Simulation summary

Within r²SCAN, the neutral point defect V_{Co} in trigonal La9Co2Sn3 (#164) (28-atom cell) is found to have a density of states N(E) averaged over approximately EF ± 0.4 eV of 0.923 states/eV per atom.

Within GW (G0W0@HSE06), monoclinic TeS (#5) is found to have a calculated bandgap energy of 1.5 eV.

The neutral point defect V_{Hf} (site 1 of 2) in orthorhombic Hf3MnN (#63) (30-atom cell) was studied in HSE06 (remark: doubtful: the cells may be in different spin or electronic states, so their differences needn't come from the stated change), where its density of states N(E) averaged over approximately EF ± 0.4 eV equals 0.453 states/eV per atom.

Within r²SCAN, Be2GeSiAs2P2 (P1) is found to have a directionally averaged hole effective mass (harmonic mean) of 0.275 mₑ, a Voigt–Reuss–Hill shear modulus of 67.00 GPa, a Hill-averaged Young's modulus of 160.3 GPa, an enthalpy of mixing ΔH_mix from the I-4 end members Be2GeSiP4 and Be2GeSiAs4 of 3.804 meV/atom, a Poisson's ratio (Hill) of 0.196 and an isotropic aggregate VP of 6.851 km s⁻¹.